DFT results

With DFT-PBEsol, we obtain for FePtNi6 [P4/mmm] (under +1.2% shear between [110] and [001]) a density of states within about 0.2 eV of the Fermi level of 1.250 states/eV per atom, a spin polarisation near the Fermi level of -61.51 %, a largest spin moment on one atom of 2.808 μB, an energy relative to the unstrained cell of 0.681 meV/atom and a shear stress of 1.645 GPa.
With LAK, we obtain for BiO2 [P42/mnm] a density of states within about 0.2 eV of the Fermi level of 0.367 states/eV per atom.
Calculations on B2 PtMn [Pm-3m] with DFT-PBEsol (remark: not the ground state; doubtful) yield a density of states within about 0.2 eV of the Fermi level of 0.689 states/eV per atom, a mean Fermi velocity of 4.532 10⁵ m/s and a spin polarisation near the Fermi level of -49.28 %.
With DFT (r2SCAN), we obtain for Na4IrO4 [I4/m] a density of states within about 0.2 eV of the Fermi level of 1.226 states/eV per atom, a spin polarisation near the Fermi level of 14.19 % and a largest spin moment on one atom of 0.302 μB.
Calculations on IrCu2Al3 [Fmm2] (keeping the CoCu2Al3 lattice) with DFT-PBE yield a density of states within about 0.2 eV of the Fermi level of 0.343 states/eV per atom.
Calculations on Si4CSn3 [Pm] (external pressure of 0.5 GPa) with r2SCAN+rVV10 (remark: doubtful: the k-mesh, or the interpolation on it, may be too coarse) yield a density of states within about 0.2 eV of the Fermi level of 0.185 states/eV per atom.
With DFT-PBEsol, we obtain for VNbO4 [Cmmm] (under uniaxial strain of -2% in the [100] direction) a density of states within about 0.2 eV of the Fermi level of 0.646 states/eV per atom, a spin polarisation near the Fermi level of 85.38 %, a largest spin moment on one atom of 1.521 μB, an energy relative to the unstrained cell of 6.808 meV/atom and a uniaxial stress, positive in tension of -8.722 GPa.
Calculations on Co2NBr [P-4m2] with DFT (r2SCAN) (remark: doubtful) yield a density of states within about 0.2 eV of the Fermi level of 0.542 states/eV per atom.
Calculations on Ni3PtSi4 [Pm] (+6.75% shear strain between [100] and [010]) with DFT-PBE yield a density of states within about 0.2 eV of the Fermi level of 0.309 states/eV per atom, an energy relative to the unstrained cell of 19.62 meV/atom and a shear stress of 7.049 GPa.
Calculations on φ-AgIn2 with DFT-PBE yield a density of states within about 0.2 eV of the Fermi level of 0.423 states/eV per atom.
Calculations on Re3B [Cmcm] (uniaxially strained by -2.4% along [100], zero transverse strain) with DFT-PBEsol yield a density of states within about 0.2 eV of the Fermi level of 0.533 states/eV per atom.
With DFT-PBE, we obtain for barium ferroniobate (Ba2FeNbO6) [Amm2] (ε_biax = -1.5% in the (001) plane) a density of states within about 0.2 eV of the Fermi level of 0.253 states/eV per atom, a spin polarisation near the Fermi level of -46.92 %, a largest spin moment on one atom of 3.506 μB, an energy relative to the unstrained cell of 4.954 meV/atom and a mean in-plane stress, positive in tension of -3.559 GPa.
Calculations on RbGaCuAs2 [P-4m2] (external pressure of 4 GPa) with DFT (LDA) (remark: doubtful) yield a density of states within about 0.2 eV of the Fermi level of 0.195 states/eV per atom.
With DFT (LDA), we obtain for ordered NaIn0.5Al0.5 [F-43m] (keeping the Na2InGa lattice) a density of states within about 0.2 eV of the Fermi level of 0.210 states/eV per atom and a mean Fermi velocity of 6.514 10⁵ m/s.
With MS2, we obtain for AgCu2Sn [Amm2] a density of states within about 0.2 eV of the Fermi level of 0.255 states/eV per atom.
With rSCAN, we obtain for AgZn [P4/mmm] (relaxed from Cmmm) a density of states within about 0.2 eV of the Fermi level of 0.232 states/eV per atom.
Calculations on Nb2CIn MAX phase with DFT (r2SCAN) yield a density of states within about 0.2 eV of the Fermi level of 0.434 states/eV per atom.
With DFT (LDA), we obtain for Co2Al5 [C2/m] (+1.6% biaxial strain in the (100) plane) a density of states within about 0.2 eV of the Fermi level of 0.428 states/eV per atom, an energy relative to the unstrained cell of 5.563 meV/atom and a mean in-plane stress, positive in tension of 4.088 GPa.
With DFT (r2SCAN), we obtain for CsCl-type indium monobismuthide a density of states within about 0.2 eV of the Fermi level of 0.549 states/eV per atom and a mean Fermi velocity of 12.16 10⁵ m/s.
Calculations on Pb2CGe [P3m1] with DFT (r2SCAN) (remark: doubtful) yield a density of states within about 0.2 eV of the Fermi level of 0.308 states/eV per atom and a mean Fermi velocity of 4.298 10⁵ m/s.
With DFT-PBEsol, we obtain for SmNi2Si3 [P6/mmm] a density of states within about 0.2 eV of the Fermi level of 1.605 states/eV per atom, a spin polarisation near the Fermi level of 78.05 % and a largest spin moment on one atom of 5.336 μB.
With rSCAN, we obtain for TiSi [Cmmm] (+1.5% uniaxial strain along [001], other dimensions held) a density of states within about 0.2 eV of the Fermi level of 0.541 states/eV per atom.
With AM05, we obtain for Ag3Cu3Bi2 [Pmm2] (keeping the Ag3Cu3Sn2 lattice) a density of states within about 0.2 eV of the Fermi level of 0.249 states/eV per atom.
With DFT-PBE, we obtain for Sc3CoC4 [Immm] (biaxially strained by +2% in the (001) plane, cell otherwise fixed) (remark: doubtful: the k-mesh, or the interpolation on it, may be too coarse) a density of states within about 0.2 eV of the Fermi level of 0.405 states/eV per atom.
With DFT-PBEsol, we obtain for Cu2ZnSnSTe3 [P1] (under uniaxial strain of -2.4% in the [001] direction) (remark: doubtful) a density of states within about 0.2 eV of the Fermi level of 0.042 states/eV per atom.
Calculations on WTiS2Se2 [P-6m2] with DFT-PBE yield a density of states within about 0.2 eV of the Fermi level of 0.208 states/eV per atom.
Calculations on Ag6CSe [P-6m2] with DFT (r2SCAN) yield a density of states within about 0.2 eV of the Fermi level of 0.251 states/eV per atom.
With optB86b-vdW, we obtain for a 2D slab of ordered MoSe0.5Te1.5 (biaxial in-plane strain ε = +3%) a density of states within about 0.2 eV of the Fermi level of 0.314 states/eV per atom.
Calculations on rhenium(VI) chloride (ReCl6) [R-3] with SCAN (remark: doubtful: the run may have ended in a false, metastable or unconverged electronic or spin state) yield a density of states within about 0.2 eV of the Fermi level of 0.893 states/eV per atom and a largest spin moment on one atom of 0.000 μB.
Calculations on In3NPAs [P3m1] with DFT-PBE yield a density of states within about 0.2 eV of the Fermi level of 0.120 states/eV per atom.
With DFT (r2SCAN), we obtain for tellurium (Te) [Pm-3m] (under uniaxial strain of -3% in the [110] direction) a density of states within about 0.2 eV of the Fermi level of 0.554 states/eV per atom, a mean Fermi velocity of 15.69 10⁵ m/s and a uniaxial stress, positive in tension of -0.574 GPa.
Calculations on Fe6CoPt [P4/mmm] (+1% biaxial strain in the (001) plane) with DFT (r2SCAN) yield a density of states within about 0.2 eV of the Fermi level of 0.399 states/eV per atom, a spin polarisation near the Fermi level of -34.84 % and a largest spin moment on one atom of 2.949 μB.